{"formula": "pyrite-type CdS₂", "xc": "PET-MAD-S 1.6 (machine-learned potential)", "V/N [Å3/atom]": 21}
{"formula": "Hg₄S₃Te", "sg": "P3m1, no. 156", "xc": "PBEsol", "V/N [Å3/atom]": 28}
{"formula": "ZrTiO₄ (zirconium titanate)", "sg": "P2₁/c, no. 14", "xc": "MACE-MPA-0+D3(BJ) (machine-learned potential)", "V/N [Å3/atom]": 12}
{"formula": "AlInN₂", "sg": "Cm, no. 8", "case": "-1.5% [010] uniaxial strain", "xc": "PBEsol", "V/N [Å3/atom]": 13}
{"formula": "Au₂CsCl₃", "sg": "Cmcm, no. 63", "xc": "rev-vdW-DF2", "remark": "doubtful: it relaxed to a cell whose proportions differ from the given one's by over 8%", "V/N [Å3/atom]": 30}
{"formula": "SnGeO₂", "sg": "P4/nmm, no. 129", "case": "(001)-plane biaxial strain: -1.5%", "xc": "r²SCAN+rVV10", "V/N [Å3/atom]": 15}
{"formula": "Ti₃SrBa₂O₉", "sg": "P4/mmm, no. 123", "xc": "rigid-ion Morse (force field)", "V/N [Å3/atom]": 13}
{"formula": "In₆PAs₃Sb₂", "sg": "P3m1, no. 156", "case": "(0001)-plane biaxial strain: -2.4%", "xc": "PET-MAD-S 1.6 (machine-learned potential)", "V/N [Å3/atom]": 29}
{"formula": "GaInPAs", "sg": "P3m1, no. 156", "xc": "PET-OMat-S (machine-learned potential)", "V/N [Å3/atom]": 25}
{"formula": "GeSiC2", "sg": "R3m", "xc": "PET-MAD-S 1.6+D3(BJ) (machine-learned potential)", "V/N [Å3/atom]": 16}
{"formula": "CdInLi₂", "sg": "Fm3̄m, no. 225", "case": "at 2 GPa", "xc": "LDA", "V/N [Å3/atom]": 16}
{"formula": "In₃BiSe₂Te₄", "sg": "Cm, no. 8", "xc": "PBE+D3(BJ)", "V/N [Å3/atom]": 29}